Within r2SCAN, ZrTa2GaC2 (space group P63/mmc) is found to have a formation energy of -0.74 eV atom⁻¹.
Within r2SCAN, CaZnHf2O6 (space group R-3) is found to have a formation energy of -3.20 eV atom⁻¹.
PdHf3O8 (space group Pnc2) was studied in r2SCAN, where its formation energy equals -2.91 eV atom⁻¹.
Within r2SCAN, NaMgZnAlS4 (space group P-42c) is found to have a formation energy of -1.33 eV atom⁻¹.